DFT results

1. bcc Mo(110) after random deposition of 8.0 F atoms/nm² and subsequent annealing, averaged over 2 independent structures, in-plane cell area 112 Å²: r2SCAN (remark: not checked against measurements) share of surface-reflected electrons that conserve k∥ 0.46, electron interband reflection coefficient 0.34
2. fcc Ir(100) with one adsorbed Ti atom per cell, 118 Å² surface cell: r2SCAN (remark: not checked against measurements) share of surface-reflected electrons that conserve k∥ 0.75, electron interband reflection coefficient 0.26
3. Al-terminated CsCl-type NiAl(100) with 16.0 O atoms per nm², deposited at random and annealed, averaged over 2 independent structures, in-plane cell area 131 Å²: r2SCAN (remark: not checked against measurements) share of surface-reflected electrons that conserve k∥ 0.42, electron interband reflection coefficient 0.11
4. Al-terminated θ-CuAl2(001) with a flat, clean surface, 144 Å² surface cell: r2SCAN (remark: not checked against measurements) share of surface-reflected electrons that conserve k∥ 1, electron interband reflection coefficient 0.12
5. hcp Ru(10-10) roughened by 0.25 monolayer of its own atoms on random lattice sites, mean of 2 samples, cut with its top layer 0.78 Å above the next, 92 Å² surface cell: r2SCAN (remark: not checked against measurements) share of surface-reflected electrons that conserve k∥ 0.38, electron interband reflection coefficient 0.60
6. bcc W(110) roughened by 0.25 monolayer of its own atoms on random lattice sites, averaged over 2 independent structures, in-plane cell area 114 Å²: r2SCAN (remark: not checked against measurements) share of surface-reflected electrons that conserve k∥ 0.33, electron interband reflection coefficient 0.35